{"compound": "Na3SbSe2S2", "space_group": "Fmm2, #42", "method": "PET-OMat-S (machine-learned potential)", "Debye temperature (elastic) [K]": 182.2}